Calculated properties

Formula; Case; Functional; Remark; Result
dimerized Si(100) (2×1) with a monolayer of Cl, one on each dimer atom; "Ru atom (in O4Ru; bonded to 4 O, and to Si of the surface) of reacted RuO4 (split into Ru (on Si) and 4 × O (on Si)), coverage 0.85 per nm²"; r²SCAN+rVV10; other products may be lower; "min. Ru-O bond distance 2.17 angstrom; longest Ru–O bond 2.26 angstrom; bond length between adsorbate Ru and surface Si 2.42 angstrom; vertical offset Δz from the highest non-H atom of the pre-adsorption surface -2.1 angstrom"
H_fcc/Ru(0001) at θ_H = 1; Ru atom (bonded to 4 O) of intact adsorbed RuO4, coverage 0.99 per nm²; r²SCAN+rVV10; at best metastable, as a reacted form is lower; "min. Ru-O bond distance 1.69 angstrom; longest Ru–O bond 1.78 angstrom; vertical offset Δz from the highest non-H atom of the pre-adsorption surface 3.4 angstrom"
a-InGaZnO4 functionalized with OH at 6.9 groups/nm²; Ru atom (bonded to 4 O, and to O of the surface) of intact adsorbed RuO4, coverage 0.86 per nm²; r²SCAN+rVV10; "one small patch, and a learned potential made the glass; the surface is metastable, as it has a lower form"; "min. Ru-O bond distance 1.68 angstrom; longest Ru–O bond 1.71 angstrom; bond length between adsorbate Ru and surface O 2.38 angstrom; vertical offset Δz from the highest non-H atom of the pre-adsorption surface 0.4 angstrom"